First-principles data

- amorphous Si3N4 slab with 4.3 F/nm² and 4.3 NH/nm² on its surface, surface N atom (bonded to H and 3 Si; donating an H bond to O; 1.3 Å below the adsorbate-free surface's top heavy atom) beside reacted acetic acid (split into C2H3O2 (on Si) and H (on N)), at a coverage of 0.86/nm²: PBEsol ΔSCF on r²SCAN+rVV10 geometries (remark: its lab check passed, but had no case like this; one small patch, and a learned potential made the glass; the surface is metastable, as it has a lower form; other products may be lower) core-level N 1s binding energy (from the vacuum level of the adsorbate-free surface, calibrated to one measured line) 404.42 eV, core-level N 1s binding-energy shift (relative to the substrate's own line) 1.49 eV
- (101) face of alpha-cristobalite SiO2 with 2.4 O-bound trimethylsilyl groups and 2.4 OH groups per square nanometre, N atom (in a molecule with no bond to the surface; bonded to 2 C and Zr; one of 4 alike) of intact adsorbed Zr(NEtMe)4, at a coverage of 0.61/nm²: PBEsol ΔSCF on r²SCAN+rVV10 geometries (remark: its lab check passed, but had no case like this; one of several forms of this termination) core-level N 1s binding energy (from the vacuum level of the adsorbate-free surface, calibrated to one measured line) 402.01 eV